Computed values

Formula & System & Functional & 0–0 transition energy for electron capture starting from charge state 0 [eV] & E_rel (e⁻ capture at q = 0) [eV] & avg. phonon energy (e⁻ capture at q = 0) [meV] & Lower bound to the Huang-Rhys S factor for electron capture at a centre in charge state 0 & Classical CC-diagram barrier to nonradiative electron trapping by a defect of charge 0 [eV] & Emission maximum assuming radiative electron capture by a center of charge 0 [eV] \\
\hline
CaFe2O4-type strontium yttrate & magnesium incorporated on the yttrium sublattice, Wyckoff 4c, x = 0.08, y = 0.25, z = 0.39 & r2SCAN with HSE06 band edges & 4.21 & 1.18 & 45 & 26.1 & 1.96 & 3.04 \\